DFT results

crystal, theory, distance to the nearest Si atom (at the easiest hop's saddle) [Å], height above the clean surface's outermost atom (at the easiest hop's saddle) [Å], Bader charge (at the easiest hop's saddle) [e], magnitude of its Hirshfeld spin moment (at the easiest hop's saddle) [μB]
"single Ag_ad on bare, dimerized Si(100) (buckled, p(2×2))", r2SCAN+rVV10, 2.36, 1.73, -0.05, 0.01